monoclinic W$_4$CoAl$_3$ [Cm]; hybrid DFT (HSE06); near-Fermi-level density of states (DOS, window half-width ≈ 0.2 eV): 0.328 states/eV per atom; near-E$_F$ spin polarization: -0.13 %; maximum atom-resolved spin moment: 1.998 μB
trigonal Na$_2$MnF$_6$ [P-31m], in the ferromagnetic phase; r²SCANh; net magnetization: 0.3 Bohr magnetons per atom
tetragonal BaPtHgGa$_2$ [I-4m2]; PET-OMat-S (machine-learned potential); bulk modulus K: 49 GPa
tetragonal uranium nitride chloride [P4/nmm], +2% [001] uniaxial strain; LDA+U; net magnetization: 0.7 Bohr magnetons per atom
rhombohedral MgB$_2$GeO$_6$ [R-3]; MACE-MPA-0 (machine-learned potential) (remark: without LO-TO splitting); maximum zone-center phonon frequency (no LO-TO splitting): 1203 cm-1
tetragonal silicon diselenide [I-42d], at 6 GPa; DD-RSH-CAM; calculated smallest direct gap: 2.748 eV
monoclinic ordered LaLiSi$_{0.25}$Ge$_{0.75}$ [C2]; HSE12; near-Fermi-level density of states (DOS, window half-width ≈ 0.4 eV): 0.416 states/eV per atom
cubic ReMn$_2$Ga [Fm-3m]; MACE-MPA-0 (machine-learned potential); lowest optical phonon frequency at Γ (imaginary shown as negative): 163.0 cm-1
tetragonal CaLaZn [I4mm], +0.8% [100] uniaxial strain; vdW-DF-C09; near-Fermi-level density of states (DOS, window half-width ≈ 0.2 eV): 0.785 states/eV per atom; mean Fermi speed: 3.100 10⁵ m/s; strain energy per atom: 0.349 meV atom⁻¹; σ (uniaxial, tension positive): 0.382 GPa
tetragonal AgHgPS$_4$ [I-4], lattice parameters set to NaHgPS$_4$ values; BEEF-vdW; hole conductivity effective mass (directional harmonic mean): 0.856 m_e
tetragonal ZrTi$_2$Mo [P4/mmm]; SCAN; near-Fermi-level density of states (DOS, window half-width ≈ 0.2 eV): 1.528 states/eV per atom; mean Fermi speed: 2.822 10⁵ m/s
Sc4InSnC2 [P-6m2]; DFT (r2SCAN); heat of formation: -0.8 eV atom⁻¹
triclinic PbSnGePAs [P1]; DFT (PBEsol) (remark: doubtful: it relaxed to a cell whose proportions differ from the given one's by over 8%); near-Fermi-level density of states (DOS, window half-width ≈ 0.2 eV): 0.201 states/eV per atom; shear modulus (VRH average): 12.08 GPa; polycrystalline Young's modulus (Hill): 33.41 GPa; Poisson's ratio (Hill): 0.382; longitudinal wave speed c$_L$ in a polycrystal: 3.133 km s⁻¹; polycrystalline transverse sound velocity: 1.367 km s⁻¹
cubic Sr2UMgO6 [Fm-3m]; DFT (r2SCAN); bulk modulus K: 123 GPa
hexagonal RbErS$_2$ [P6$_3$/mmc]; DFT (PBEsol); calculated band gap: 0.2 eV
monoclinic C$_{10}$H$_8$N$_2$S$_2$ [P2$_1$/c], at 1 GPa; LC-ωPBE; calculated smallest direct gap: 8.716 eV
trigonal Cd$_4$Zn$_2$S$_3$Te$_3$ [P3m1]; Stillinger-Weber (force field) (remark: without LO-TO splitting); maximum zone-center phonon frequency (no LO-TO splitting): 410 cm-1
rhombohedral V$_6$Ru$_7$ [R-3m], +1.5% [0001] uniaxial strain; MS-PBEl; calculated band gap: 0.0 eV
CdNb2O6 [C2/m], -3.6% biaxial strain in the (001) plane, other dimensions held; DFT (r2SCAN); average nearest-neighbor distance: 1.885 angstrom; shortest bond length from Cd to its first coordination sphere: 2.209 angstrom; distance from Cd to its farthest first-shell neighbor: 2.319 angstrom
Cu5Au5Sn2 [P2], at 7.5 GPa; HSEsol; calculated band gap: 0.0 eV
monteponite (cadmium oxide); optB88-vdW; near-Fermi-level density of states (DOS, window half-width ≈ 0.4 eV): 0.321 states/eV per atom; shear modulus (VRH average): 59.01 GPa; polycrystalline Young's modulus (Hill): 156.4 GPa; Poisson's ratio (Hill): 0.326; longitudinal wave speed c$_L$ in a polycrystal: 5.324 km s⁻¹; polycrystalline transverse sound velocity: 2.708 km s⁻¹
Ti2ZnO [Cmcm]; rev-vdW-DF2; calculated band gap: 0.0 eV
tetragonal Hf$_2$CoIn [P4/mmm], (100)-layered antiferromagnetic order; hybrid DFT (HSE06); near-Fermi-level density of states (DOS, window half-width ≈ 0.4 eV): 0.566 states/eV per atom; maximum atom-resolved spin moment: 1.684 μB
cubic TiMnFePt [F-43m]; DFT (PBEsol); unit cell dimension a: 5.987 angstrom; crystal density: 10.95 g/cc; average nearest-neighbor distance: 2.592 angstrom; shortest bond length from Pt to its first coordination sphere: 2.592 angstrom; distance from Pt to its farthest first-shell neighbor: 2.592 angstrom